{"formula": "peroxide center from intrinsic hole trapping (q = +2) in amorphous indium-gallium-zinc oxide with a metal atom ratio of 3:2:1", "case": "mean over sites at the top of the valence band, Fermi level at the conduction band minimum, against the perfect film", "xc": "r2SCAN meta-GGA", "remark": "a learned potential made the glass; not checked against measurements, and a related check on crystals missed", "energy of formation for charge state +2 [eV]": 2.73}
{"formula": "sinoite (disilicon dinitride oxide)", "case": "Mo substitutional on Si", "xc": "r2SCAN meta-GGA", "shortest Mo–O bond length, q = -3 [Å]": 1.73, "Mo off-site displacement, q = -3 [Å]": 0.82}
{"formula": "w-Al0.75Sc0.25N with 4.17% of the anion sites occupied by C and 4.17% by O", "case": "stress-free, one quasi-random Al36Sc12C2N44O2 cell", "xc": "r2SCAN+rVV10", "average Born dynamical charge of Al transverse to the c axis [e]": 2.62, "mean Born dynamical charge of Al along [0001] or [001] (c axis) [e]": 2.71, "average Born dynamical charge of Sc transverse to the c axis [e]": 2.94, "mean Born dynamical charge of Sc along [0001] or [001] (c axis) [e]": 3.46, "average Born dynamical charge of N transverse to the c axis [e]": -2.72, "mean Born dynamical charge of N along [0001] or [001] (c axis) [e]": -2.88}
{"formula": "a free-standing (101) film of 6 cation layers cut from tetragonal (P42/nmc) Hf0.5Zr0.5O2", "case": "indexed on a 3.6 × 3.6 × 5.2 Å cell, Hf and Zr in alternate planes, bare, doped with 2 La for Hf and 1 O vacancy per 45 Å² cell, dopants in the outermost cation layer", "xc": "one-shot HSE06 on r2SCAN+rVV10 orbitals and geometries", "remark": "not checked against measurements; the doped film is only metastable; the k-mesh can miss a band edge", "ionisation energy at the face closer to the dopants [eV]": 7.43, "ionization potential on the side away from the dopants [eV]": 7.89, "electron affinity of the surface near the dopants [eV]": 1.87, "surface electron affinity on the side of the slab furthest from the dopant atoms [eV]": 2.33, "calculated band-gap energy (counting any surface states) [eV]": 5.56}